Computed values

Cu3Au-type VIr3
functional: vdW-DF-cx
density of states within about 0.4 eV of the Fermi level: 0.641 states/eV per atom

SrCaAg2 (space group Pmma), neutral Ca vacancy, 32-atom cell
functional: BEEF-vdW
density of states within about 0.4 eV of the Fermi level: 0.566 states/eV per atom

Ba3Ga4Si2 (space group C2/m)
functional: HSE
density of states within about 0.4 eV of the Fermi level: 0.352 states/eV per atom

monoclinic MgYRh2SnSi (space group C2/m)
functional: r²SCAN
density of states within about 0.4 eV of the Fermi level: 0.434 states/eV per atom
energy of mixing from MgYRh2Sn2 and MgYRh2Si2 in the P-3m1 structure: -15.33 meV/atom

Sc4AuCu2Ga (space group R-3m), Pt substituting for Au, 1 in 4
functional: r2SCAN+SOC
density of states within about 0.4 eV of the Fermi level: 0.637 states/eV per atom

IrSn2 (space group Fm-3m)
functional: optB88-vdW
density of states within about 0.4 eV of the Fermi level: 0.473 states/eV per atom

orthorhombic NbMoPt2Al4 (space group Pmm2), neutral vacancy on the Al sublattice (V_Al) (site 4 of 4), 32-atom supercell
functional: HSE
density of states within about 0.4 eV of the Fermi level: 0.461 states/eV per atom

tetragonal ordered Rh2ZnSn0.5Si0.5 (space group P4/mmm), Bi dopant on a Sn site (Bi_Sn), sublattice concentration 1/4
functional: r2SCAN+D3(BJ)
density of states within about 0.4 eV of the Fermi level: 0.307 states/eV per atom